First-principles data

Within r2SCAN, RhCuAl2 [Fm-3m] is found to have an enthalpy of formation of -0.7 eV atom⁻¹.
the Rb5Ga12Ge14As8(111) surface [#216] was studied in r2SCAN+rVV10, where its surface energy σ equals 0.6 J/m2.